First-principles data

PET-OMAD-S (machine-learned potential) predicts that Zr3Ti2TaN6 [C2/m] has a bulk modulus of 252 GPa.

MACE-MPA-0 (machine-learned potential) gives Cs2Sr4BiSbO10 [C2/m, no. 12] a bulk modulus of 79 GPa.

SevenNet-l3i5 (machine-learned potential) predicts that BaSrRu2Te2O12 [C2, no. 5] has a bulk modulus of 84 GPa.

DFT (PBEsol) predicts that MoMnFeGa [F-43m, no. 216] has a bulk modulus of 257 GPa.

DFT (PBEsol) predicts that Ru4Pt3 [I4/mmm, no. 139] has a bulk modulus of 315 GPa.

DFT (PBEsol) predicts that ZrNi5Al4 [P4/mmm, no. 123] has a bulk modulus of 167 GPa.

r2SCAN meta-GGA gives CoPt3Al4 [Im-3m] a bulk modulus of 195 GPa.

DFT (PBEsol) gives La4Al2O [I4/mmm] a bulk modulus of 56 GPa.

Experiment gives YH2 (Fm-3m) a bulk modulus of 86.4 GPa. DFT-LDA gives fcc YH2 a bulk modulus of 92 GPa.

MACE-MPA-0 (machine-learned potential) gives YInSn [P3m1, no. 156] a bulk modulus of 56 GPa.

DFT (PBEsol) gives ordered Sn1.5Si1.5N4 [Cc, no. 9] a bulk modulus of 153 GPa.

DFT (PBEsol) gives Pt2Pd2Ni5 [C2/m] a bulk modulus of 230 GPa.

PET-OMat-S (machine-learned potential) predicts that Ti4CrAlN2 [P-6m2, no. 187] has a bulk modulus of 164 GPa.

PET-OMAD-S (machine-learned potential) gives Nb5C2 [C2/c, no. 15] a bulk modulus of 195 GPa.

MACE-MPA-0 (machine-learned potential) predicts that ZnAs4 [P21/c, no. 14] has a bulk modulus of 50 GPa.

DFT (PBEsol) predicts that ScAl2Si2 [P-3m1, no. 164] has a bulk modulus of 86 GPa.